DFT results

Formula, Space group, Case, Method, Remark, Calculated lowest direct bandgap [eV], experimental value
Y2Se3, Fddd, -, HSE06 hybrid DFT, -, 2.212, -
AgCl, "R3m, no. 160", "(11-20)-oriented surface, 6.3 Å film", HISS, -, 3.831, "bulk AgCl (phase not stated): smallest direct gap = 5.46 eV (4.2 K, exciton peak plus binding energy, optical absorption)"
CuIrO4, "I41md, no. 109", "(110)-oriented surface, 4.4 Å film", HISS, doubtful, 0.286, -
LiGeBiTe3, "P3m1, no. 156", "(11-20)-oriented surface, 8.5 Å film", HSE06 hybrid DFT, -, 1.566, -